Simulation summary

- rock-salt AlAs (Fm-3m): DFT-PBE bulk modulus K 82 GPa [measured: AlAs (zincblende, F-43m): bulk modulus = 77 GPa]
- As1 In1 (#71): PET-MAD-S 1.6 (machine-learned potential) formation enthalpy -0.14 eV per atom [measured: As1 In1 (F-43m): formation enthalpy = -0.304 eV/atom (298 K)]